Calculations on amorphous Ta71Hf29 oxide with r2SCAN+rVV10 (remark: a learned potential made the glass) yield a constant-volume specific heat (harmonic approximation, 500 K) of 0.338 J/(g K) and a constant-volume specific heat (harmonic approximation, 600 K) of 0.351 J/(g K).
With r2SCAN+rVV10, we obtain for amorphous Ti0.52La0.48O1.76 (remark: a learned potential made the glass) a constant-volume specific heat (harmonic approximation, 500 K) of 0.518 J/(g K) and a constant-volume specific heat (harmonic approximation, 600 K) of 0.533 J/(g K).
With r2SCAN+rVV10, we obtain for amorphous B0.67Ca0.33O1.34 (remark: a learned potential made the glass) a constant-volume specific heat (harmonic approximation, 100 K) of 0.316 J/(g K), a constant-volume specific heat (harmonic approximation, 150 K) of 0.476 J/(g K), a constant-volume specific heat (harmonic approximation, 200 K) of 0.607 J/(g K), a constant-volume specific heat (harmonic approximation, 250 K) of 0.718 J/(g K), a constant-volume specific heat (harmonic approximation, 300 K) of 0.811 J/(g K) and a constant-volume specific heat (harmonic approximation, 400 K) of 0.957 J/(g K).
Calculations on amorphous Al0.71Hf0.29O1.65 with r2SCAN+rVV10 (remark: a learned potential made the glass) yield a constant-volume specific heat (harmonic approximation, 500 K) of 0.578 J/(g K) and a constant-volume specific heat (harmonic approximation, 600 K) of 0.605 J/(g K).
Calculations on Co0.51Fe0.29B0.2 glass with DFT-r2SCAN (remark: a learned potential made the glass) yield a constant-volume specific heat (harmonic approximation, 100 K) of 0.227 J/(g K), a constant-volume specific heat (harmonic approximation, 150 K) of 0.324 J/(g K), a constant-volume specific heat (harmonic approximation, 200 K) of 0.383 J/(g K), a constant-volume specific heat (harmonic approximation, 250 K) of 0.420 J/(g K), a constant-volume specific heat (harmonic approximation, 300 K) of 0.444 J/(g K) and a constant-volume specific heat (harmonic approximation, 400 K) of 0.472 J/(g K).
Calculations on amorphous Zn0.42Sn0.31Ga0.22In0.05O1.45 with r2SCAN+rVV10 (remark: a learned potential made the glass) yield a constant-volume specific heat (harmonic approximation, 500 K) of 0.507 J/(g K) and a constant-volume specific heat (harmonic approximation, 600 K) of 0.522 J/(g K).
With r2SCAN+rVV10, we obtain for amorphous silicon-carbon-nitrogen-hydrogen (67 at.% Si, 6 at.% C, 7 at.% N and 20 at.% H, mass density 2.205 g cm⁻³) (remark: a learned potential made the glass; the alloy has partly unmixed) a constant-volume specific heat (harmonic approximation, 500 K) of 0.964 J/(g K) and a constant-volume specific heat (harmonic approximation, 600 K) of 1.01 J/(g K).
Calculations on amorphous Ga0.5Hf0.5O1.75 with r2SCAN+rVV10 (remark: a learned potential made the glass) yield a constant-volume specific heat (harmonic approximation, 500 K) of 0.401 J/(g K) and a constant-volume specific heat (harmonic approximation, 600 K) of 0.415 J/(g K).